DFT results

When an In_Hf-Ti_Hf pair in monoclinic hafnium oxide (P21/c) (charge 0, spin 1/2, about C1 symmetry, nucleus: Hf with 7 O at 2.03 to 2.24 Å, 3.94 Å from the atom with the most spin) is calculated with PBEsol on HSE06 geometries (remark: a lower, rearranged state exists), the net spin on the atom (in its Voronoi cell) is -0.001 electrons. We ran HSE06 on the point defect Cu_Ge in germanium (at the measured lattice, charge -2, spin 1/2, about Cs symmetry, nucleus: Ge with 4 Ge at 2.45 to 2.47 Å, 5.95 Å from the atom with the most spin, mean of 2 alike) (remark: probably depends on the cell's size; sensitive to the k-mesh) and found that its net spin on the atom (in its Voronoi cell) is 0.039 electrons, its net s spin on the atom (in its PAW sphere) is 0.004 electrons, its net p spin on the atom (in its PAW sphere) is 0.020 electrons and its net d spin on the atom (in its PAW sphere) is 0.001 electrons. When B on C's site next to B on C's site in 3C-SiC (F-43m) (3C polytype, charge -1, spin 1/2, about C2v symmetry, nucleus: C with 4 Si at 1.88 to 1.91 Å, 3.11 Å from the atom with the most spin, mean of 2 alike) is calculated with r²SCAN on HSE06 geometries, the net spin on the atom (in its Voronoi cell) is 0.050 electrons. When a Nb_Zr-V_O pair in baddeleyite (zirconia) (charge 0, spin 1/2, on the O site with 4 Zr at a mean 2.21 Å, about C1 symmetry, nucleus: Zr with 6 O at 2.07 to 2.22 Å, 3.39 Å from the atom with the most spin) is calculated with DD-PBE0 on HSE06 geometries, the net spin on the atom (in its Voronoi cell) is -0.007 electrons. We ran PBEsol on HSE06 geometries on the point defect Ni_Al in α-alumina (R-3c) (charge -2, spin 1/2, about C1 symmetry, nucleus: Al with 6 O at 1.81 to 2.07 Å, 2.76 Å from the atom with the most spin) and found that its net spin on the atom (in its Voronoi cell) is 0.000 electrons. We ran DD-PBE0 on HSE06 geometries on the point defect Cr_Al in aluminum nitride (charge 0, spin 3/2, about Cs symmetry, nucleus: Cr with 4 N at 1.95 to 1.98 Å, part of the defect and with the most spin) and found that its net spin on the atom (in its Voronoi cell) is 2.794 electrons. When Si on Hf's site next to W on Hf's site in HfZrO4 (Pc) (polar orthorhombic phase, Hf and Zr in alternate (001) planes, charge -1, spin 3/2, about C1 symmetry, nucleus: W with 6 O at 2.06 to 2.18 Å, part of the defect and with the most spin) is calculated with HSE06, the net spin on the atom (in its Voronoi cell) is 2.202 electrons, the net s spin on the atom (in its PAW sphere) is 0.132 electrons, the net p spin on the atom (in its PAW sphere) is 0.006 electrons, the net d spin on the atom (in its PAW sphere) is 2.024 electrons and the net f spin on the atom (in its PAW sphere) is 0.002 electrons. We ran r²SCAN on HSE06 geometries on the point defect Au_Si in zinc-blende SiGe (an ordered alloy, charge 0, spin 1/2, about Cs symmetry, nucleus: Si with 4 Ge at 2.39 to 2.40 Å, 4.64 Å from the atom with the most spin, mean of 2 alike) (remark: not the lowest state that a search found; the ground state is unsure; sensitive to the k-mesh) and found that its net spin on the atom (in its Voronoi cell) is 0.026 electrons.